compound & symmetry & theory & E$_{f}$ [eV per atom] \\
\hline
intermetallic Ti$_{2}$VFe & No. 225 & DFT-PBEsol & -0.11 \\
Y2VMoO6 & P21/c & DFT-HSE06 & -2.98 \\
HfTi$_{2}$O (hafnium titanium oxide) & No. 65 & DFT-r2SCAN & -1.55 \\
GeTeSe4 & P1 & r2SCAN+rVV10 & -0.09 \\
Mo$_{2}$Mn$_{4}$Al$_{3}$C$_{3}$ (molybdenum manganese aluminum carbide) & No. 63 & DFT-r2SCAN & -0.16 \\
NbGa$_{3}$B$_{2}$ (niobium gallium boride) & No. 156 & DFT-r2SCAN & -0.30 \\
MgMo2Se7 & P-3m1 & r2SCAN+rVV10 & -0.45 \\
intermetallic FeCo & No. 194 & DFT-r2SCAN & 0.05 \\